Relaxed structures from a DFT study of Cu substituting for Al at the coincidence interface of Al3Sc(111) with Si-terminated 3C-SiC(111)

They can include metastable forms and reference structures, such as a clean host or a free molecule. Learned potentials proposed many of the starting structures, and made any amorphous part.

A periodic cell (Al71C52CuSc24Si52), relaxed in r2SCAN with the first 42 atoms held:
200
Lattice="11.5584 0 0 -5.7792 10.0099 0 -5.7792 3.3366 24.418" pbc="T T T"
Si -1.353 5.386 20.948
Si -3.546 7.731 20.938
Si -0.467 8.432 20.938
Si -5.741 10.021 20.948
Si -2.613 10.748 20.938
Si 0.468 11.504 20.948
Si 0.934 3.042 20.951
Si 4.047 3.822 20.981
Si -4.425 4.646 20.951
Si 1.764 6.127 20.981
Si -6.657 6.952 20.981
Si 2.645 9.213 20.951
Si -7.988 12.307 20.989
C -3.136 5.917 21.523
C -0.034 6.62 21.521
C -5.331 8.262 21.521
C -2.209 8.97 21.458
C 0.899 9.693 21.523
C -4.389 11.3 21.523
C -1.26 12.028 21.521
C -0.912 3.6 21.637
C 2.263 4.311 21.634
C -6.189 5.163 21.634
C 3.079 7.427 21.634
C -7.508 10.533 21.637
C -9.764 12.778 21.637
Sc -5.177 3.928 23.545
Al -2.055 3.921 23.535
Sc 0.688 4.052 23.545
Al -0.542 6.639 23.52
Al -5.061 8.692 23.52
Sc -7.916 8.92 23.545
Al -6.658 11.362 23.535
Al -9.471 11.628 23.535
Al -1.023 11.58 23.52
Al 3.391 4.073 23.639
Al -6.547 6.259 23.639
Al -3.393 6.317 23.55
Al 2.309 6.569 23.639
Al 0.681 9.271 23.55
Al -3.914 11.323 23.55
Sc -2.209 8.97 23.655
Al -0.738 1.427 1.531
Al 2.153 1.423 1.468
Al 5.047 1.493 1.461
Al 7.865 1.478 1.531
Sc 0.732 3.892 1.472
Al -2.175 4.015 1.531
Al 3.629 3.975 1.53
Sc 6.514 4.055 1.471
Al -0.752 6.446 1.46
Al 2.107 6.432 1.531
Al -3.614 6.519 1.465
Al 4.995 6.523 1.524
Al -5.122 8.991 1.458
Sc -2.201 8.981 1.5
Al 0.635 8.989 1.47
Sc 3.484 8.982 1.473
Sc 3.595 2.305 3.841
Sc 9.366 2.319 3.843
Sc 0.678 7.314 3.845
Sc 6.476 7.337 3.833
Al 0.704 2.3 3.862
Al 6.478 2.327 3.874
Al -0.744 4.812 3.871
Al 2.15 4.809 3.878
Al 5.031 4.831 3.876
Al 7.928 4.834 3.856
Al -2.195 7.317 3.864
Al 3.57 7.316 3.879
Al -3.643 9.826 3.865
Al -0.744 9.826 3.867
Al 2.123 9.824 3.865
Al 5.018 9.82 3.872
Al 5.034 3.149 6.242
Al -0.742 3.174 6.227
Al 2.147 3.17 6.239
Al 7.918 3.161 6.212
Sc -2.211 5.679 6.249
Al 6.467 5.658 6.227
Al -3.638 8.17 6.233
Al -0.746 8.153 6.242
Al 2.154 8.154 6.24
Al 5.043 8.164 6.237
Al -2.178 10.661 6.236
Al 3.602 10.658 6.21
Al 0.692 5.666 6.251
Sc 3.589 5.66 6.28
Sc 0.703 10.644 6.266
Sc -5.056 10.673 6.255
Al -0.693 1.532 8.559
Al 5.066 1.457 8.643
Al 7.956 1.477 8.56
Sc 6.464 3.95 8.583
Sc 0.687 4.049 8.596
Al 3.6 3.99 8.645
Al -2.197 4.071 8.605
Al -3.689 6.514 8.633
Al 5.043 6.498 8.64
Al -5.051 9.032 8.631
Sc -2.184 8.993 8.588
Sc 3.655 9.014 8.591
Al 2.187 1.529 8.657
Al -0.776 6.482 8.668
Al 2.144 6.504 8.652
Al 0.728 8.957 8.674
Sc -2.142 2.391 10.789
Cu -1.064 5.009 10.89
Al -6.423 9.991 10.946
Al 6.587 2.202 10.951
Al 0.739 2.498 10.985
Al -3.723 4.792 11.009
Al 5.025 4.829 10.984
Al 2.179 4.869 10.984
Al -2.3 7.259 10.981
Al 3.622 7.292 10.965
Sc -5.127 7.437 11.041
Al -0.674 9.719 10.975
Al 2.281 9.784 11.005
Al -3.56 9.927 10.969
Sc 3.735 2.304 11.06
Sc 0.639 7.218 11.084
Si -1.302 5.324 13.328
Si -2.235 2.258 13.438
Si 0.866 2.998 13.441
Si 3.999 3.859 13.434
Si -4.392 4.598 13.447
Si 1.813 6.107 13.436
Si 4.874 6.888 13.428
Si -3.471 7.626 13.423
Si -0.446 8.534 13.421
Si -5.821 9.957 13.441
Si -2.74 10.707 13.423
Si 0.443 11.576 13.441
Si 2.642 9.243 13.452
C 4.402 2.029 13.989
C 0.021 6.676 13.956
C -5.306 8.15 13.989
C 7.545 2.812 14.112
C -0.873 3.563 14.073
C 2.217 4.323 14.057
C 5.345 5.109 14.056
C -3.051 5.861 14.069
C 3.113 7.416 14.055
C -2.218 8.957 14.06
C 0.876 9.78 14.077
C -7.57 10.468 14.113
C -4.48 11.223 14.078
Si -0.886 3.575 15.948
Si -3.079 5.865 15.95
Si 0.016 6.669 15.909
Si -5.314 8.164 15.931
Si -1.356 12.043 15.933
Si -4.001 2.799 15.975
Si 2.219 4.343 15.957
Si 5.339 5.102 15.958
Si 3.127 7.42 15.956
Si -2.216 8.96 15.952
Si 0.894 9.755 15.963
Si -7.551 10.493 15.976
Si -4.462 11.255 15.962
C 0.448 4.875 16.548
C -4.875 6.378 16.549
C -1.758 7.166 16.537
C 1.348 7.944 16.543
C -3.997 9.461 16.544
C -0.891 10.255 16.544
C 2.657 2.546 16.552
C 5.764 3.306 16.56
C -2.661 4.077 16.574
C 3.562 5.622 16.564
C -7.087 8.688 16.56
C 2.234 11.015 16.582
C -6.224 11.79 16.573
Si 0.442 4.874 18.45
Si -1.769 7.168 18.437
Si 1.343 7.935 18.449
Si -3.989 9.478 18.442
Si -0.88 10.246 18.442
Si 2.677 2.549 18.454
Si 5.779 3.302 18.458
Si -2.66 4.08 18.459
Si 3.566 5.627 18.465
Si -4.88 6.397 18.452
Si -7.084 8.706 18.456
Si 2.24 11.018 18.465
Si -6.22 11.796 18.459
C -3.554 7.68 19.031
C -0.428 8.445 19.031
C -2.654 10.771 19.033
C 0.888 3.084 19.061
C 4.012 3.836 19.08
C -4.447 4.582 19.062
C -1.342 5.367 19.051
C 1.79 6.138 19.076
C -6.661 6.91 19.079
C 2.7 9.219 19.061
C -5.765 10.012 19.052
C 0.469 11.519 19.054
C -7.992 12.302 19.091

A periodic cell (Al71C52CuSc24Si52), relaxed in r2SCAN with the first 42 atoms held:
200
Lattice="11.5584 0 0 -5.7792 10.0099 0 -5.7792 3.3366 24.418" pbc="T T T"
Si -1.353 5.386 20.948
Si -3.546 7.731 20.938
Si -0.467 8.432 20.938
Si -5.741 10.021 20.948
Si -2.613 10.748 20.938
Si 0.468 11.504 20.948
Si 0.934 3.042 20.951
Si 4.047 3.822 20.981
Si -4.425 4.646 20.951
Si 1.764 6.127 20.981
Si -6.657 6.952 20.981
Si 2.645 9.213 20.951
Si -7.988 12.307 20.989
C -3.136 5.917 21.523
C -0.034 6.62 21.521
C -5.331 8.262 21.521
C -2.209 8.97 21.458
C 0.899 9.693 21.523
C -4.389 11.3 21.523
C -1.26 12.028 21.521
C -0.912 3.6 21.637
C 2.263 4.311 21.634
C -6.189 5.163 21.634
C 3.079 7.427 21.634
C -7.508 10.533 21.637
C -9.764 12.778 21.637
Sc -5.177 3.928 23.545
Al -2.055 3.921 23.535
Sc 0.688 4.052 23.545
Al -0.542 6.639 23.52
Al -5.061 8.692 23.52
Sc -7.916 8.92 23.545
Al -6.658 11.362 23.535
Al -9.471 11.628 23.535
Al -1.023 11.58 23.52
Al 3.391 4.073 23.639
Al -6.547 6.259 23.639
Al -3.393 6.317 23.55
Al 2.309 6.569 23.639
Al 0.681 9.271 23.55
Al -3.914 11.323 23.55
Sc -2.209 8.97 23.655
Al -0.737 1.42 1.53
Al 2.152 1.417 1.468
Al 5.045 1.487 1.461
Al 7.864 1.471 1.529
Sc 0.733 3.885 1.469
Al -2.174 4.007 1.529
Al 3.629 3.967 1.53
Sc 6.514 4.048 1.473
Al -0.753 6.439 1.457
Al 2.107 6.424 1.529
Al -3.614 6.512 1.465
Al 4.994 6.516 1.526
Al -5.122 8.984 1.459
Sc -2.201 8.974 1.5
Al 0.634 8.982 1.469
Sc 3.483 8.975 1.471
Sc 3.594 2.292 3.848
Sc 9.365 2.301 3.837
Sc 0.677 7.302 3.836
Sc 6.474 7.324 3.836
Al 0.702 2.284 3.86
Al 6.475 2.313 3.873
Al -0.745 4.798 3.865
Al 2.147 4.795 3.878
Al 5.028 4.82 3.879
Al 7.926 4.82 3.858
Al -2.198 7.303 3.861
Al 3.568 7.303 3.878
Al -3.646 9.812 3.865
Al -0.749 9.812 3.866
Al 2.121 9.81 3.863
Al 5.017 9.805 3.87
Al -0.742 3.147 6.212
Al 2.145 3.143 6.248
Al 5.031 3.132 6.246
Al 7.911 3.136 6.207
Al 0.691 5.648 6.228
Al 6.463 5.643 6.236
Al -0.752 8.137 6.232
Al 2.153 8.134 6.235
Al 5.038 8.145 6.24
Al -3.64 8.152 6.234
Al -2.189 10.649 6.243
Al 3.6 10.634 6.21
Sc 3.586 5.637 6.284
Sc -2.21 5.657 6.253
Sc -5.058 10.65 6.254
Sc 0.691 10.625 6.26
Al 7.944 1.43 8.55
Al -2.222 3.992 8.546
Al 5.041 1.441 8.646
Al -0.667 1.507 8.585
Sc 6.454 3.921 8.592
Sc 0.662 4.038 8.562
Al -3.683 6.482 8.65
Al -0.782 6.487 8.631
Al 2.145 6.475 8.646
Al 5.041 6.471 8.647
Al -5.052 8.996 8.627
Sc -2.193 8.982 8.583
Sc 3.656 8.983 8.6
Al 2.125 1.526 8.735
Al 3.576 3.965 8.666
Al 0.725 8.939 8.66
Sc -2.162 2.311 10.768
Al 6.576 2.157 10.944
Al -0.863 4.798 10.94
Al -6.365 10.009 10.932
Cu 0.761 2.539 10.953
Al -3.738 4.738 11.005
Al 2.096 4.755 11.017
Al 4.99 4.798 10.988
Sc 0.652 7.213 11.038
Al -2.302 7.299 10.967
Al 3.61 7.253 10.981
Sc -5.129 7.405 11.048
Al -0.677 9.703 10.967
Al 2.292 9.739 11.005
Al -3.578 9.934 10.988
Sc 3.738 2.278 11.106
Si 0.868 2.995 13.344
Si -2.237 2.287 13.427
Si 4.002 3.875 13.44
Si -4.397 4.61 13.449
Si -1.284 5.344 13.433
Si 1.81 6.128 13.436
Si 4.868 6.901 13.436
Si -3.473 7.644 13.423
Si -0.441 8.537 13.423
Si -5.824 9.976 13.431
Si -2.75 10.705 13.422
Si 0.443 11.585 13.437
Si 2.643 9.259 13.454
C 4.398 2.038 13.978
C 2.216 4.334 14.04
C 0.027 6.693 13.994
C -5.31 8.163 13.989
C 7.543 2.826 14.108
C -0.86 3.567 14.079
C 5.347 5.122 14.061
C -3.053 5.874 14.075
C 3.112 7.432 14.061
C -2.215 8.963 14.062
C 0.875 9.79 14.076
C -7.57 10.487 14.11
C -4.484 11.237 14.063
Si 2.217 4.349 15.944
Si 0.022 6.68 15.932
Si -5.315 8.174 15.93
Si -4.464 11.268 15.949
Si -1.358 12.049 15.926
Si -4 2.808 15.973
Si -0.876 3.576 15.953
Si 5.339 5.11 15.96
Si -3.081 5.874 15.961
Si 3.127 7.429 15.96
Si -2.215 8.966 15.954
Si 0.894 9.764 15.963
Si -7.55 10.504 15.973
C 2.656 2.554 16.545
C -1.758 7.173 16.545
C -3.998 9.471 16.54
C -0.891 10.262 16.542
C 5.764 3.311 16.557
C -2.658 4.083 16.573
C 0.452 4.881 16.552
C 3.561 5.628 16.563
C -4.876 6.386 16.551
C 1.351 7.954 16.552
C -7.087 8.698 16.56
C 2.234 11.024 16.581
C -6.221 11.795 16.575
Si 2.677 2.554 18.45
Si -1.77 7.173 18.442
Si -3.989 9.484 18.439
Si -0.88 10.251 18.441
Si 5.778 3.305 18.456
Si -2.658 4.084 18.459
Si 0.445 4.877 18.452
Si 3.565 5.63 18.464
Si -4.881 6.402 18.453
Si 1.345 7.941 18.454
Si -7.083 8.712 18.457
Si 2.241 11.023 18.464
Si -6.218 11.799 18.46
C -3.555 7.685 19.032
C -0.428 8.449 19.032
C -2.654 10.776 19.032
C 0.89 3.086 19.061
C 4.012 3.839 19.078
C -4.447 4.585 19.061
C -1.341 5.369 19.052
C 1.79 6.142 19.078
C -6.662 6.914 19.078
C 2.702 9.224 19.063
C -5.764 10.015 19.052
C 0.469 11.523 19.053
C -7.991 12.305 19.09

A periodic cell (Al71C52CuSc24Si52), relaxed in r2SCAN with the first 42 atoms held:
200
Lattice="11.5584 0 0 -5.7792 10.0099 0 -5.7792 3.3366 24.418" pbc="T T T"
Si -1.353 5.386 20.948
Si -3.546 7.731 20.938
Si -0.467 8.432 20.938
Si -5.741 10.021 20.948
Si -2.613 10.748 20.938
Si 0.468 11.504 20.948
Si 0.934 3.042 20.951
Si 4.047 3.822 20.981
Si -4.425 4.646 20.951
Si 1.764 6.127 20.981
Si -6.657 6.952 20.981
Si 2.645 9.213 20.951
Si -7.988 12.307 20.989
C -3.136 5.917 21.523
C -0.034 6.62 21.521
C -5.331 8.262 21.521
C -2.209 8.97 21.458
C 0.899 9.693 21.523
C -4.389 11.3 21.523
C -1.26 12.028 21.521
C -0.912 3.6 21.637
C 2.263 4.311 21.634
C -6.189 5.163 21.634
C 3.079 7.427 21.634
C -7.508 10.533 21.637
C -9.764 12.778 21.637
Sc -5.177 3.928 23.545
Al -2.055 3.921 23.535
Sc 0.688 4.052 23.545
Al -0.542 6.639 23.52
Al -5.061 8.692 23.52
Sc -7.916 8.92 23.545
Al -6.658 11.362 23.535
Al -9.471 11.628 23.535
Al -1.023 11.58 23.52
Al 3.391 4.073 23.639
Al -6.547 6.259 23.639
Al -3.393 6.317 23.55
Al 2.309 6.569 23.639
Al 0.681 9.271 23.55
Al -3.914 11.323 23.55
Sc -2.209 8.97 23.655
Al -0.745 1.41 1.526
Al 2.148 1.405 1.464
Al 5.04 1.475 1.459
Al 7.857 1.459 1.526
Sc 0.728 3.875 1.473
Al -2.18 3.997 1.528
Al 3.624 3.958 1.528
Sc 6.509 4.037 1.47
Al -0.758 6.429 1.457
Al 2.101 6.413 1.528
Al -3.622 6.5 1.467
Al 4.988 6.503 1.53
Al -5.129 8.97 1.457
Sc -2.209 8.961 1.498
Al 0.627 8.97 1.465
Sc 3.476 8.963 1.47
Sc 3.583 2.269 3.838
Sc 9.35 2.28 3.828
Sc 0.667 7.281 3.835
Sc 6.463 7.299 3.843
Al 0.691 2.265 3.86
Al 6.463 2.29 3.864
Al -0.754 4.776 3.868
Al 2.139 4.774 3.878
Al 5.016 4.797 3.879
Al 7.914 4.798 3.856
Al -2.207 7.281 3.861
Al 3.557 7.279 3.878
Al -3.657 9.789 3.864
Al -0.76 9.789 3.859
Al 2.109 9.787 3.856
Al 5.003 9.78 3.87
Al -0.756 3.121 6.2
Al 2.136 3.12 6.242
Al 5.012 3.099 6.24
Al 7.894 3.105 6.198
Sc -2.225 5.628 6.249
Al 0.678 5.616 6.242
Al 6.449 5.61 6.249
Al -3.655 8.117 6.235
Al -0.765 8.104 6.232
Al 2.135 8.1 6.235
Al 5.024 8.107 6.246
Al -2.2 10.614 6.231
Sc 0.676 10.592 6.246
Al 3.58 10.6 6.199
Sc 3.575 5.612 6.284
Sc -5.074 10.617 6.252
Al 7.908 1.381 8.534
Al -0.729 1.457 8.529
Al -2.248 3.957 8.533
Al 5.025 1.401 8.63
Sc 6.44 3.871 8.577
Sc 0.655 3.987 8.605
Al -0.794 6.444 8.633
Al 2.128 6.44 8.644
Sc -2.211 8.941 8.581
Sc 3.632 8.927 8.598
Al -5.074 8.956 8.636
Al 2.15 1.471 8.657
Al 3.578 3.927 8.652
Al -3.702 6.434 8.669
Al 5.011 6.38 8.718
Al 0.704 8.892 8.651
Sc -2.206 2.262 10.72
Al 6.518 2.127 10.925
Cu 4.816 4.712 10.868
Al -0.954 4.775 10.946
Al -6.443 9.918 10.937
Al 0.679 2.42 11.011
Al -3.846 4.706 10.984
Al 2.214 4.793 11.012
Sc 0.628 7.164 11.049
Al 3.626 7.189 11.005
Al -2.317 7.266 10.971
Al -0.692 9.671 10.968
Al 2.255 9.687 10.999
Al -3.602 9.877 10.976
Sc 3.681 2.235 11.071
Sc -5.128 7.4 11.087
Si -2.209 2.312 13.405
Si 4.012 3.905 13.383
Si -4.391 4.643 13.437
Si -1.274 5.361 13.44
Si 1.822 6.146 13.443
Si 4.864 6.913 13.431
Si -3.461 7.656 13.43
Si -0.431 8.552 13.422
Si -5.812 9.979 13.44
Si -2.73 10.723 13.426
Si 0.454 11.601 13.426
Si 0.891 3.035 13.453
Si 2.651 9.274 13.452
C 4.406 2.059 13.966
C 5.352 5.138 14.044
C 0.036 6.709 13.992
C -5.301 8.17 13.99
C 7.558 2.849 14.088
C -0.853 3.587 14.103
C 2.236 4.357 14.059
C -3.04 5.89 14.081
C 3.116 7.45 14.071
C -2.207 8.978 14.063
C 0.884 9.806 14.074
C -7.558 10.505 14.102
C -4.47 11.245 14.078
Si 5.343 5.12 15.946
Si 0.029 6.691 15.934
Si -5.31 8.181 15.931
Si -1.353 12.064 15.917
Si -3.993 2.822 15.959
Si -0.873 3.59 15.97
Si 2.231 4.365 15.956
Si -3.075 5.886 15.964
Si 3.132 7.442 15.964
Si -2.209 8.978 15.955
Si 0.9 9.776 15.959
Si -7.544 10.517 15.969
Si -4.455 11.273 15.963
C 2.663 2.564 16.548
C 5.77 3.322 16.549
C -4.872 6.394 16.549
C -1.752 7.184 16.547
C -3.992 9.476 16.544
C -0.886 10.275 16.539
C -2.655 4.094 16.577
C 0.46 4.893 16.558
C 3.57 5.641 16.566
C 1.356 7.966 16.553
C -7.081 8.71 16.559
C 2.24 11.037 16.574
C -6.215 11.804 16.579
Si -1.766 7.179 18.443
Si -3.986 9.488 18.442
Si -0.876 10.259 18.439
Si 2.682 2.56 18.452
Si 5.782 3.312 18.451
Si -2.658 4.09 18.462
Si 0.449 4.885 18.456
Si 3.571 5.638 18.465
Si -4.879 6.407 18.452
Si 1.348 7.948 18.455
Si -7.08 8.719 18.456
Si 2.244 11.031 18.46
Si -6.215 11.804 18.463
C -3.553 7.688 19.033
C -0.425 8.455 19.033
C -2.651 10.78 19.032
C 0.893 3.091 19.062
C 4.016 3.844 19.078
C -4.445 4.59 19.061
C -1.339 5.375 19.053
C 1.795 6.148 19.079
C -6.658 6.92 19.079
C 2.704 9.231 19.062
C -5.761 10.02 19.054
C 0.472 11.529 19.051
C -7.988 12.311 19.091

A periodic cell (Al71C52CuSc24Si52), relaxed in r2SCAN with the first 42 atoms held:
200
Lattice="11.5584 0 0 -5.7792 10.0099 0 -5.7792 3.3366 24.418" pbc="T T T"
Si -1.353 5.386 20.948
Si -3.546 7.731 20.938
Si -0.467 8.432 20.938
Si -5.741 10.021 20.948
Si -2.613 10.748 20.938
Si 0.468 11.504 20.948
Si 0.934 3.042 20.951
Si 4.047 3.822 20.981
Si -4.425 4.646 20.951
Si 1.764 6.127 20.981
Si -6.657 6.952 20.981
Si 2.645 9.213 20.951
Si -7.988 12.307 20.989
C -3.136 5.917 21.523
C -0.034 6.62 21.521
C -5.331 8.262 21.521
C -2.209 8.97 21.458
C 0.899 9.693 21.523
C -4.389 11.3 21.523
C -1.26 12.028 21.521
C -0.912 3.6 21.637
C 2.263 4.311 21.634
C -6.189 5.163 21.634
C 3.079 7.427 21.634
C -7.508 10.533 21.637
C -9.764 12.778 21.637
Sc -5.177 3.928 23.545
Al -2.055 3.921 23.535
Sc 0.688 4.052 23.545
Al -0.542 6.639 23.52
Al -5.061 8.692 23.52
Sc -7.916 8.92 23.545
Al -6.658 11.362 23.535
Al -9.471 11.628 23.535
Al -1.023 11.58 23.52
Al 3.391 4.073 23.639
Al -6.547 6.259 23.639
Al -3.393 6.317 23.55
Al 2.309 6.569 23.639
Al 0.681 9.271 23.55
Al -3.914 11.323 23.55
Sc -2.209 8.97 23.655
Al -0.74 1.419 1.527
Al 2.149 1.416 1.466
Al 5.042 1.485 1.458
Al 7.859 1.47 1.526
Sc 0.73 3.885 1.47
Al -2.178 4.007 1.527
Al 3.626 3.966 1.528
Sc 6.511 4.048 1.469
Al -0.757 6.439 1.457
Al 2.103 6.424 1.528
Al -3.619 6.512 1.465
Al 4.991 6.515 1.526
Al -5.126 8.983 1.458
Sc -2.206 8.973 1.497
Al 0.63 8.981 1.466
Sc 3.479 8.974 1.468
Sc 3.588 2.29 3.841
Sc 9.355 2.3 3.826
Sc 0.669 7.3 3.835
Sc 6.468 7.324 3.84
Al 0.695 2.285 3.859
Al 6.468 2.311 3.865
Al -0.752 4.795 3.865
Al 2.14 4.793 3.879
Al 5.022 4.819 3.877
Al 7.918 4.819 3.854
Al -2.205 7.301 3.859
Al 3.562 7.305 3.879
Al -3.654 9.812 3.863
Al -0.755 9.811 3.858
Al 2.113 9.808 3.856
Al 5.009 9.805 3.867
Al 2.138 3.14 6.245
Al 5.018 3.13 6.239
Al 7.899 3.132 6.197
Al -0.753 3.15 6.196
Al 0.682 5.644 6.237
Al 6.453 5.637 6.235
Sc -2.222 5.659 6.248
Al -3.655 8.146 6.239
Al -0.761 8.133 6.221
Al 2.143 8.134 6.234
Al 5.031 8.143 6.244
Al -2.2 10.645 6.233
Al 3.587 10.633 6.197
Sc 3.577 5.638 6.283
Sc -5.069 10.647 6.253
Sc 0.676 10.62 6.25
Al 7.918 1.428 8.528
Al -0.725 1.499 8.522
Al -2.241 3.989 8.529
Sc -2.191 8.966 8.548
Al 5.022 1.431 8.644
Sc 6.436 3.916 8.586
Sc 0.65 4.019 8.591
Al -0.796 6.484 8.634
Al 2.131 6.484 8.649
Sc 3.648 8.99 8.593
Al 2.152 1.479 8.701
Al 3.566 3.967 8.65
Al -3.695 6.483 8.667
Al 5.028 6.475 8.653
Al 0.707 8.947 8.667
Al -5.025 9.029 8.702
Sc -2.192 2.304 10.722
Al 6.544 2.147 10.94
Al -0.928 4.828 10.94
Al -6.372 9.969 10.932
Cu -3.491 9.998 10.903
Al 0.719 2.408 11.009
Al -3.767 4.734 10.998
Al 2.134 4.842 10.988
Al 4.982 4.809 10.988
Al 3.591 7.284 10.983
Al -2.357 7.38 10.969
Al -0.788 9.714 10.981
Al 2.268 9.752 11.001
Sc 3.696 2.317 11.077
Sc 0.619 7.232 11.054
Sc -5.161 7.395 11.086
Si -2.213 2.292 13.408
Si 0.884 3.017 13.449
Si 4.011 3.87 13.446
Si -4.392 4.612 13.449
Si -1.276 5.346 13.441
Si 1.814 6.127 13.441
Si 4.869 6.895 13.442
Si -3.46 7.64 13.421
Si -0.444 8.54 13.427
Si 2.646 9.257 13.449
Si -5.812 9.963 13.424
Si -2.751 10.701 13.358
Si 0.444 11.587 13.439
C 4.402 2.035 13.98
C 0.031 6.695 13.996
C -5.299 8.154 13.982
C 7.557 2.825 14.099
C -0.857 3.573 14.102
C 2.23 4.341 14.064
C 5.351 5.12 14.066
C -3.046 5.872 14.076
C 3.114 7.431 14.063
C -2.216 8.968 14.054
C 0.879 9.79 14.075
C -7.559 10.486 14.097
C -4.475 11.23 14.067
Si 0.025 6.681 15.935
Si -5.31 8.172 15.927
Si -2.214 8.97 15.946
Si -1.357 12.047 15.921
Si -3.995 2.807 15.967
Si -0.877 3.578 15.969
Si 2.226 4.353 15.963
Si 5.343 5.108 15.964
Si -3.078 5.874 15.962
Si 3.131 7.43 15.962
Si 0.898 9.764 15.961
Si -7.545 10.504 15.964
Si -4.456 11.261 15.952
C 2.66 2.552 16.55
C -1.756 7.175 16.543
C -3.994 9.467 16.541
C -0.889 10.261 16.541
C 5.768 3.309 16.556
C -2.657 4.084 16.578
C 0.456 4.883 16.56
C 3.567 5.631 16.57
C -4.873 6.385 16.552
C 1.355 7.955 16.553
C -7.083 8.698 16.556
C 2.239 11.023 16.576
C -6.217 11.793 16.576
Si -1.768 7.174 18.441
Si -3.987 9.483 18.439
Si -0.878 10.251 18.439
Si 2.68 2.552 18.452
Si 5.781 3.304 18.454
Si -2.659 4.084 18.462
Si 0.447 4.878 18.457
Si 3.569 5.632 18.468
Si -4.879 6.402 18.454
Si 1.347 7.942 18.455
Si -7.08 8.712 18.455
Si 2.243 11.023 18.461
Si -6.216 11.798 18.46
C -3.553 7.684 19.033
C -0.426 8.449 19.032
C -2.652 10.774 19.032
C 0.891 3.086 19.063
C 4.015 3.838 19.079
C -4.446 4.586 19.063
C -1.34 5.37 19.053
C 1.793 6.143 19.08
C -6.659 6.915 19.08
C 2.704 9.225 19.062
C -5.762 10.014 19.053
C 0.472 11.522 19.052
C -7.989 12.305 19.091
